crystal & functional & remark & Allen-Feldman thermal conductivity at 300 K [W/(m K)] & thermal diffusivity at 300 K [mm²/s] \\
\hline
amorphous Hf64Zr24Mg12 oxide & r2SCAN+rVV10 & a learned potential made the glass; this method failed its lab check; its conductivities tend to be low & 0.871 & 0.339 \\
amorphous 54.2ZnO·20.5In2O3·25.3SnO2 & r2SCAN+rVV10 & a learned potential made the glass; this method failed its lab check; its conductivities tend to be low & 0.805 & 0.309 \\
amorphous 70.1SiO2·26B2O3·3.9Li2O & r2SCAN+rVV10 & a learned potential made the glass; this method failed its lab check; its conductivities tend to be low & 0.811 & 0.466 \\
amorphous As28Ge26Se28Te18 & r2SCAN+rVV10 & a learned potential made the glass; this method failed its lab check; its conductivities tend to be low & 0.146 & 0.108 \\
amorphous 28.1Al2O3·51.9SnO2·20In2O3 & r2SCAN+rVV10 & a learned potential made the glass; this method failed its lab check; its conductivities tend to be low & 0.821 & 0.333 \\
amorphous Sn42Mg30Zr20Zn8 oxide & r2SCAN+rVV10 & a learned potential made the glass; this method failed its lab check; its conductivities tend to be low & 0.887 & 0.350 \\
amorphous 25In2O3·36.2SnO2·23.8GeO2·15ZnO & r2SCAN+rVV10 & a learned potential made the glass; this method failed its lab check; its conductivities tend to be low & 0.736 & 0.300 \\
amorphous 62.6Al2O3·27.6HfO2·9.8SrO & r2SCAN+rVV10 & a learned potential made the glass; this method failed its lab check; its conductivities tend to be low & 1.08 & 0.441 \\